Simulation summary

EuAgSeF in P4/nmm
functional: SOGGA
electronic density of states near the Fermi level (within about 0.2 eV): 2.484 states/eV per atom
DOS spin polarization near E_F: 98.60 %
largest atomic spin magnetic moment: 6.585 μB